First-principles data

Compound & Space group & System & Method & Remark & Result \\
\hline
Ru & P63/mmc & adsorbed atomic P on the (0001) surface, unreconstructed, with the A step (close-packed, with a square microfacet), on the vicinal (01-19) surface with terraces 10.5 Å wide on average, between A and B steps in turn, one P per 8.1 Å of step & RPBE on rescaled PBEsol geometries & the same calculation in r2SCAN+rVV10 missed its lab check & E_terrace − E_step (total energies at the most stable site of each kind, positive if the step is preferred) 0.66 eV; change in step line energy upon P segregation from the terrace to the step edge -81 meV/Å; log10 enrichment factor of the preferred step site over the preferred terrace site from dilute-limit Boltzmann statistics at 25 °C 11.2; log10 enrichment factor of the preferred step site over the preferred terrace site from dilute-limit Boltzmann statistics at 200 °C 7.1; log10 enrichment factor of the preferred step site over the preferred terrace site from dilute-limit Boltzmann statistics at 400 °C 5.0 \\
cubic Cu & Fm3̄m & Sb solute atom at the (100) surface, (9 1̄ 1) vicinal without reconstruction, 11.4 Å wide terraces separated by steps running along [011], Sb–Sb spacing 7.6 Å parallel to the steps & RPBE on rescaled PBEsol geometries & the same calculation in r2SCAN+rVV10 missed its lab check & E_terrace − E_step (total energies at the most stable site of each kind, positive if the step is preferred) 0.20 eV; change in step line energy upon Sb segregation from the terrace to the step edge -26 meV/Å; log10 enrichment factor of the preferred step site over the preferred terrace site from dilute-limit Boltzmann statistics at 25 °C 3.5; log10 enrichment factor of the preferred step site over the preferred terrace site from dilute-limit Boltzmann statistics at 200 °C 2.2; log10 enrichment factor of the preferred step site over the preferred terrace site from dilute-limit Boltzmann statistics at 400 °C 1.5 \\
W & Im-3m & adsorbed atomic H on the (110) surface, unreconstructed, with the step along [1-11], on the vicinal (5 4 -1) surface with terraces 11.6 Å wide, one H per 8.2 Å of step & r²SCAN+rVV10 on rescaled PBEsol geometries & this method missed its lab check & E_terrace − E_step (total energies at the most stable site of each kind, positive if the step is preferred) 0.27 eV; change in step line energy upon H segregation from the terrace to the step edge -33 meV/Å; log10 enrichment factor of the preferred step site over the preferred terrace site from dilute-limit Boltzmann statistics at 25 °C 4.5; log10 enrichment factor of the preferred step site over the preferred terrace site from dilute-limit Boltzmann statistics at 200 °C 2.9; log10 enrichment factor of the preferred step site over the preferred terrace site from dilute-limit Boltzmann statistics at 400 °C 2.0 \\
cubic Mo & Im3̄m & Sb solute atom at the (110) surface, (5 4 1̄) vicinal without reconstruction, 11.5 Å wide terraces separated by steps running along [11̄1], Sb–Sb spacing 8.1 Å parallel to the steps & r²SCAN+rVV10 on rescaled PBEsol geometries & this method missed its lab check & E_terrace − E_step (total energies at the most stable site of each kind, positive if the step is preferred) 0.55 eV; change in step line energy upon Sb segregation from the terrace to the step edge -67 meV/Å; log10 enrichment factor of the preferred step site over the preferred terrace site from dilute-limit Boltzmann statistics at 25 °C 9.2; log10 enrichment factor of the preferred step site over the preferred terrace site from dilute-limit Boltzmann statistics at 200 °C 5.8; log10 enrichment factor of the preferred step site over the preferred terrace site from dilute-limit Boltzmann statistics at 400 °C 4.1 \\